{"compound": "perovskite KMgH3(110) covered by α-V3S(110)", "method": "r2SCAN+rVV10", "shortest film–substrate distance [Å]": 1.73, "interface dipole potential [eV]": 0.74}